Computed values

With r²SCAN+rVV10//rev-vdW-DF2, we obtain for the reaction RhO(MeCp)* → Rh(MeCp)* + O* on Rh(100) (remark: the same calculation in rev-vdW-DF2 missed its lab check; a bond is so stretched that an adsorbate may be little more than its pieces) a transition-state energy relative to the adsorbed reactant of 0.31 eV.
With optB88-vdW//rev-vdW-DF2, we obtain for the reaction Al(dmap)(CH3)2* → Al(dmap)(CH3)* + CH3* on Al-terminated θ-CuAl2(001) precovered with 3.3 dmap per nm² (1.83 nm² cell, dmap: 1-dimethylamino-2-propoxide) (remark: the same calculation in rev-vdW-DF2 missed its lab check on clean surfaces' barriers; the surface itself rearranges; the layer rearranges into a higher form than its reference, and a lower one may exist) a transition-state energy relative to the adsorbed reactant of 2.26 eV, a reverse barrier referenced to the products adsorbed separately of 0.99 eV and a transition-state energy relative to the gas-phase reactant of 1.41 eV.
With rev-vdW-DF2, we obtain for Pt(CH2CHCH2)(CH2CHCH) dissociation into Pt(CH2CHCH2) and CH2CHCH on the Si-terminated (011) surface of PtSi (lattice axes b < a < c) (remark: this method missed its lab check; the barrier may be far too high, as the path may not begin at the reactant's lowest pose) a transition-state energy relative to the adsorbed reactant of 0.36 eV.
With optB88-vdW//rev-vdW-DF2, we obtain for the splitting of cyclo[CH(O)CH2CH2CHCHCH2CH2CH] into cycloocta-1,5-diene and atomic oxygen on iridium (100) (all species adsorbed) (cod: 1,5-cyclooctadiene) (remark: the same calculation in rev-vdW-DF2 missed its lab check) a transition-state energy relative to the adsorbed reactant of 0.64 eV.
With r²SCAN+rVV10//rev-vdW-DF2, we obtain for the reaction AlH2(iPr-amd)* → AlH2* + iPr-amd* on Al/Cu-terminated η2-CuAl(001) (axes b < c < a) (iPr-amd: N,N'-diisopropylacetamidinate) (remark: the same calculation in rev-vdW-DF2 missed its lab check; the barrier may be too low, as DFT didn't follow the whole path) a transition-state energy relative to the adsorbed reactant of 0.98 eV and a transition-state energy relative to the gas-phase reactant of -1.52 eV.
With RPBE//rev-vdW-DF2, we obtain for the reaction HCHO* → CH2* + O* on Ru(0001) precovered with 1.3 DMPD per nm² (1.59 nm² cell, dmpd: 2,4-dimethylpentadienyl) a transition-state energy relative to the adsorbed reactant of 1.08 eV and a reverse barrier referenced to the products adsorbed separately of 2.01 eV.
With rev-vdW-DF2, we obtain for the elementary step *SiH2I2 → *SiH2I + *I on Si-terminated C54-TiSi2(111) in the presence of 3.7 preadsorbed N(CH3)2 per nm² (in-plane cell area 1.36 nm²) (remark: this method missed its lab check on clean surfaces' barriers; it may split as it lands; the layer rearranges into a higher form than its reference, and a lower one may exist) a transition-state energy relative to the adsorbed reactant of 0.63 eV.
With RPBE//rev-vdW-DF2, we obtain for CHC(C)NH* dissociation to CHC(C)N* + H* on the CoSi2(110) surface exposing both Co and Si a transition-state energy relative to the adsorbed reactant of 1.11 eV.
Calculations on the reaction Ni(dmap)2* → Ni(CH3N(CH3)CH2C(CH3)O)(dmap)* + H* on Ni/Si-terminated NiSi(111) precovered with 5.2 Cl per nm² (1.54 nm² cell, dmap: 1-dimethylamino-2-propoxide) with rev-vdW-DF2 (remark: this method missed its lab check on clean surfaces' barriers; the layer rearranges into a higher form than its reference, and a lower one may exist; the search may have missed a lower arrangement of the layer) yield a transition-state energy relative to the adsorbed reactant of 1.53 eV and a transition-state energy relative to the gas-phase reactant of -1.18 eV.
With r²SCAN+rVV10//rev-vdW-DF2, we obtain for *MoOCl3 → *MoCl3 + *O on Mo(110) predosed with hydrogen to 10.7 atoms nm⁻² (in-plane cell area 1.12 nm²) (remark: the same calculation in rev-vdW-DF2 missed its lab check on clean surfaces' barriers; it may split as it lands) a transition-state energy relative to the adsorbed reactant of 0.46 eV.
With optB88-vdW//rev-vdW-DF2, we obtain for the reaction Pt(CH3)3(Cp)* → Pt(cyclo[CCHCHCHCH])(CH3)3* + H* on Pt(111) (remark: the same calculation in rev-vdW-DF2 missed its lab check; the barrier may be too low, as DFT didn't follow the whole path) a transition-state energy relative to the adsorbed reactant of 0.52 eV and a transition-state energy relative to the gas-phase reactant of -0.76 eV.
Calculations on CH3CHCHC* dissociation to CH2CHCHC* + H* on the RuAl(110) surface exposing both Al and Ru with optB88-vdW//rev-vdW-DF2 (remark: the same calculation in rev-vdW-DF2 missed its lab check) yield a transition-state energy relative to the adsorbed reactant of 0.65 eV.
With RPBE//rev-vdW-DF2, we obtain for the reaction HfCpNCl* → HfCpCl* + N* on Hf/N-terminated HfN(100) a transition-state energy relative to the adsorbed reactant of 2.66 eV.
With rev-vdW-DF2, we obtain for N(CH3)2* + SiBr* formation from SiBrN(CH3)2* on the (210) plane of HfSi with a terminating Si layer (unit cell edges b < c < a) (remark: this method missed its lab check) a transition-state energy relative to the adsorbed reactant of 0.85 eV.
Calculations on the reaction TiCpCl3* → TiCpCl2* + Cl* on Al-terminated Al3Ti(110) precovered with 17.1 Al per nm² (1.4 nm² cell) with rev-vdW-DF2 (remark: this method missed its lab check on clean surfaces' barriers; the path may rise further; only an estimate, as no saddle converged) yield a transition-state energy relative to the adsorbed reactant of 0.20 eV and a transition-state energy relative to the gas-phase reactant of -0.57 eV.
With RPBE//rev-vdW-DF2, we obtain for the reaction Ta(NH2)Cp2* → TaCp2(NH)* + H* on N-terminated ε-TaN(10-11) a transition-state energy relative to the adsorbed reactant of 1.23 eV.
With RPBE//rev-vdW-DF2, we obtain for the reaction Al(CH3)2(Cp)* → Al(CH3)(Cp)* + CH3* on Al-terminated Ni2Al3(10-11) (remark: an adsorbate's ring lies on the surface, and has nearly left its metal) a transition-state energy relative to the adsorbed reactant of 0.19 eV.
With RPBE//rev-vdW-DF2, we obtain for the surface step AlH2(CH3)* → AlH2* + CH3* on Al-terminated ZrAl3(110) with the D0₂₃ structure a transition-state energy relative to the adsorbed reactant of 0.60 eV and a transition-state energy relative to the gas-phase reactant of -1.16 eV.
Calculations on dissociation of adsorbed cyclo[CH(CH3)CH2N(CH3)2SiHO] into cyclo[CH(CH3)CH2N(CH3)2SiO]* and H* on Ni(111) with optB88-vdW//rev-vdW-DF2 (remark: the same calculation in rev-vdW-DF2 missed its lab check) yield a transition-state energy relative to the adsorbed reactant of 0.01 eV.
With optB88-vdW//rev-vdW-DF2, we obtain for the reaction Al(dmap)(CH3)2* → Al(CH3)2* + dmap* on Al/Ni-terminated NiAl(110) precovered with 2.4 dmap per nm² (1.64 nm² cell, dmap: 1-dimethylamino-2-propoxide) (remark: the same calculation in rev-vdW-DF2 missed its lab check on clean surfaces' barriers; the layer has a lower arrangement that the search missed; the layer rearranges into a higher form than its reference, and a lower one may exist) a transition-state energy relative to the adsorbed reactant of 1.76 eV and a transition-state energy relative to the gas-phase reactant of 1.01 eV.
Calculations on the decomposition of SiH2Cl2* to SiHCl2* + H* over Co/Si-terminated CoSi(100) in the presence of coadsorbed CH2CHCH2 (3.4 nm⁻²) (in-plane cell area 1.17 nm²) with r²SCAN+rVV10//rev-vdW-DF2 (remark: the same calculation in rev-vdW-DF2 missed its lab check on clean surfaces' barriers; the layer rearranges into a higher form than its reference, and a lower one may exist; an adsorbed state may be short-lived; it may split as it lands; the slab's lower magnetic state isn't used) yield a transition-state energy relative to the adsorbed reactant of 0.24 eV.
Calculations on the reaction Mo(NH2)(PF3)2* → Mo(NH)(PF3)2* + H* on Mo/N-terminated β-Mo2N(001) with optB88-vdW//rev-vdW-DF2 (remark: the same calculation in rev-vdW-DF2 missed its lab check) yield a transition-state energy relative to the adsorbed reactant of 1.35 eV.
With RPBE//rev-vdW-DF2, we obtain for the decomposition of IrF6* to IrF5* + F* over Al/Ir-terminated IrAl(110) in the presence of coadsorbed CH3 (6.8 nm⁻²) (in-plane cell area 1.02 nm²) (remark: an adsorbed state may be short-lived; the saddle has no imaginary mode on a rigid slab) a transition-state energy relative to the adsorbed reactant of 0.02 eV.
With RPBE//rev-vdW-DF2, we obtain for Cl elimination from adsorbed TaCl5 to adsorbed TaCl4 on Al-terminated Al3Ta(110) already carrying 7.2 Cl/nm² (in-plane cell area 1.4 nm²) (remark: the surface itself rearranges; the layer rearranges into a lower form than its reference; the barrier may be far too high, as the path may not begin at the reactant's lowest pose; counts from the reactant's rearranged layer; may include a further rebuilding of the surface; DFT didn't follow the whole path; the reactant is unbound in this method, so this means little) a transition-state energy relative to the adsorbed reactant of 2.28 eV.